| compound | symmetry | case | functional | remark | result |
|---|---|---|---|---|---|
| TiWAl6 | Cmmm | - | PBEsol | - | density of electronic states g(E) within roughly 0.4 eV on either side of the Fermi level 0.280 states/eV per atom |
| Ti4In2CN | P-3m1 | neutral Ti-site vacancy (VTi) (next to 3 C), supercell size: 32 atoms | LDA | - | density of electronic states g(E) within roughly 0.4 eV on either side of the Fermi level 0.540 states/eV per atom |
| MoTaS2Se2 | P3m1 | P substituting for S (next to 3 Ta), 1 in 8 | PBE | - | density of electronic states g(E) within roughly 0.4 eV on either side of the Fermi level 0.359 states/eV per atom |
| Li2Ga | Cmcm | neutral Li-site vacancy (VLi) (8-fold site), supercell size: 36 atoms | r2SCAN | - | density of electronic states g(E) within roughly 0.4 eV on either side of the Fermi level 0.251 states/eV per atom |
| Si4Ge3C | P-43m | Pb on the Ge site (PbGe), substitution level 1/12 | LAK | - | density of electronic states g(E) within roughly 0.4 eV on either side of the Fermi level 0.059 states/eV per atom |
| Sr4Bi3 | I-43d | Ge on the Bi site (GeBi), dopant: Ge, 8.33% | PBE+D3(BJ) | doubtful | density of electronic states g(E) within roughly 0.4 eV on either side of the Fermi level 0.594 states/eV per atom |
| ordered Ge0.2Sn0.8 | C2/m | Al on the Sn site (AlSn) (site 3 of 4), substitution level 1/24 | rev-vdW-DF2 | - | density of electronic states g(E) within roughly 0.4 eV on either side of the Fermi level 0.140 states/eV per atom |
| quaternary Heusler VFeCoAl | F-43m | neutral Co-on-Fe antisite, 32-atom cell | r2SCAN | - | density of electronic states g(E) within roughly 0.4 eV on either side of the Fermi level 0.524 states/eV per atom; spin polarisation near the Fermi level 77.96 %; net spin magnetic moment per cell 8.952 μ_B; largest on-site spin moment 1.115 μ_B |
| MnP-type PdSi | Pnma | - | PBEsol | - | density of electronic states g(E) within roughly 0.4 eV on either side of the Fermi level 0.262 states/eV per atom |
| TaWC | P3m1 | neutral Ta-on-W antisite defect (TaW), supercell size: 27 atoms | WC | - | density of electronic states g(E) within roughly 0.4 eV on either side of the Fermi level 0.342 states/eV per atom |
| Ti2CN | R-3m | B on the C site (BC), substitution level 1/7 | PBEsol | - | density of electronic states g(E) within roughly 0.4 eV on either side of the Fermi level 0.302 states/eV per atom |
| ordered Zr0.5Ti0.5Se2 | - | isolated sheet, at an in-plane biaxial strain of +0.5% | GFN1-xTB (tight binding) | - | density of electronic states g(E) within roughly 0.4 eV on either side of the Fermi level 0.876 states/eV per atom |
| TiW2Se3Te3 | - | isolated sheet | PBE | doubtful | density of electronic states g(E) within roughly 0.4 eV on either side of the Fermi level 0.662 states/eV per atom |
| Hf2Ti4C3N3 | P1 | neutral H at an interstitial site (H_i), supercell size: 24 atoms | r2SCAN | - | density of electronic states g(E) within roughly 0.4 eV on either side of the Fermi level 0.296 states/eV per atom |
| ordered Mo0.5W0.5GeSi | I41md | - | PBEsol | - | density of electronic states g(E) within roughly 0.4 eV on either side of the Fermi level 0.181 states/eV per atom; mixing enthalpy with respect to I4mm WGeSi and I4mm MoGeSi -1.700 meV atom⁻¹ |
| ordered TiSi0.75Ge0.25 | Pmmm | Nb on the Ti site (NbTi) (site 1 of 2), dopant: Nb, 25% | PBE | - | density of electronic states g(E) within roughly 0.4 eV on either side of the Fermi level 0.597 states/eV per atom |
| Lu2AlGaB8 | Amm2 | neutral Ga-on-B antisite (site 2 of 5), 24-atom cell | r2SCAN | - | density of electronic states g(E) within roughly 0.4 eV on either side of the Fermi level 0.131 states/eV per atom |
| TiHfCN | P4mm | - | PBEsol | - | density of electronic states g(E) within roughly 0.4 eV on either side of the Fermi level 0.254 states/eV per atom |
| fcc Pd | - | substitutional In dopant (InPd), substitution level 1/27 | vdW-DF-cx | - | density of electronic states g(E) within roughly 0.4 eV on either side of the Fermi level 1.572 states/eV per atom |
| In2GaAs2Sb | P3m1 | Sn substituting for In (next to 4 As), 25% Sn | LAK | - | density of electronic states g(E) within roughly 0.4 eV on either side of the Fermi level 0.173 states/eV per atom |
| TaMoS3Se | P3m1 | neutral S-site vacancy (VS) (site 3 of 3), supercell size: 24 atoms | LDA | - | density of electronic states g(E) within roughly 0.4 eV on either side of the Fermi level 0.238 states/eV per atom |
| ordered Hf0.5Zr0.5Mo2 | F-43m | W on the Mo site (WMo), dopant: W, 25% | WC | - | density of electronic states g(E) within roughly 0.4 eV on either side of the Fermi level 0.563 states/eV per atom |
| Ga3Te4 | I41/amd | Ge on the Ga site (GeGa) (6-fold site), substitution level 1/12 | PBE | - | density of electronic states g(E) within roughly 0.4 eV on either side of the Fermi level 0.320 states/eV per atom |
| PdPb2 | I4/mcm | - | r2SCAN | - | density of electronic states g(E) within roughly 0.4 eV on either side of the Fermi level 0.454 states/eV per atom |
| CSi7 | P1 | neutral Si-site vacancy (VSi) (site 6 of 7), biaxially strained by -0.75% in the (001) plane (ordered-cell indices), supercell of 32 atoms | PBEsol | - | density of electronic states g(E) within roughly 0.4 eV on either side of the Fermi level 0.217 states/eV per atom |
| Cu3Au-type La3In | - | neutral In-site vacancy (VIn), supercell size: 32 atoms | PBEsol | - | density of electronic states g(E) within roughly 0.4 eV on either side of the Fermi level 1.302 states/eV per atom |
| ThHg2 | P63/mmc | - | PBEsol | - | density of electronic states g(E) within roughly 0.4 eV on either side of the Fermi level 0.593 states/eV per atom |
| Hf4CN3 | Cmmm | - | PBE | - | density of electronic states g(E) within roughly 0.4 eV on either side of the Fermi level 0.263 states/eV per atom |
| α-NiS(11-20) slab | - | 5.1 Å slab | PBE | - | density of electronic states g(E) within roughly 0.4 eV on either side of the Fermi level 0.764 states/eV per atom |
| MgAg6Zn | P4/mmm | Cd substituting for Mg, 1 in 4 | PBEsol | - | density of electronic states g(E) within roughly 0.4 eV on either side of the Fermi level 0.280 states/eV per atom |
| SiC(11-20) slab | P63/mmc | 4.3 Å slab | PBEsol | doubtful | density of electronic states g(E) within roughly 0.4 eV on either side of the Fermi level 0.433 states/eV per atom |
| Cr3Si-type Nb3Al | - | - | TPSS | - | density of electronic states g(E) within roughly 0.4 eV on either side of the Fermi level 1.286 states/eV per atom |